* RbHg2F5 [Immm, orthorhombic], neutral vacant mercury site, 32-atom host supercell, chemical potentials taken from the elemental phases: PET-OMat-S (machine-learned potential) formation energy 4.05 eV
* V2Co3NiSi6 [R3m, rhombohedral], neutral vacant cobalt site (site 3 of 3), 36-atom host supercell, chemical potentials taken from the elemental phases: BEEF-vdW (remark: doubtful: it includes the strain energy of another functional's geometry) formation energy 1.79 eV
* Ag7Cu3 [R-3m, rhombohedral], neutral vacant copper site (6-fold site), 40-atom supercell, Cu-rich conditions: PET-OMAD-S (machine-learned potential) formation energy 1.24 eV
* LaYCu2 [P4/mmm, tetragonal], neutral vacant lanthanum site, 32-atom host supercell, chemical potentials taken from the elemental phases: PBEsol formation energy 1.84 eV
* La5Ge2Te [Fmmm], neutral Ge vacancy, 32-atom cell, from the pure elements: HSE06 (remark: doubtful: it includes the strain energy of another functional's geometry) formation energy 2.46 eV
* Ir3Ni [P-6m2], neutral Ni-on-Ir antisite (next to 12 Ir), 36-atom cell, Ir-rich: HSE06 (remark: doubtful: it includes the strain energy of another functional's geometry) formation energy -0.30 eV
* Ga6N3P2As [Pm, monoclinic], neutral vacant phosphorus site (site 1 of 2), 24-atom host supercell, chemical potentials taken from the elemental phases: PET-OMAD-S (machine-learned potential) formation energy 1.98 eV
* Mn6BGe2 [P-62m, hexagonal], neutral vacant manganese site (13-fold site), 27-atom host supercell, chemical potentials taken from the elemental phases: PBEsol (remark: doubtful) formation energy 1.03 eV
* Sc2Te [I4/mmm, tetragonal], neutral hydrogen at an interstitial site, 30-atom supercell, Sc-rich conditions: r²SCAN+D3(BJ)-ATM+SOC formation energy -0.82 eV
* FrMnO6At [P312, trigonal], neutral manganese self-interstitial, 27-atom host supercell, chemical potentials taken from the elemental phases: r2SCAN (remark: not the ground state) formation energy 0.85 eV
* Sc4SnBiN2 [P-6m2, hexagonal], neutral scandium-on-bismuth antisite defect, 32-atom host supercell, chemical potentials taken from the elemental phases: SevenNet-l3i5 (machine-learned potential) formation energy 0.73 eV
* CdZn2S2Se [R3m], neutral Zn vacancy (next to 3 S and 1 Se), 24-atom cell, from the pure elements: MS-B86bl (remark: doubtful: the cell isn't fully relaxed) formation energy 3.40 eV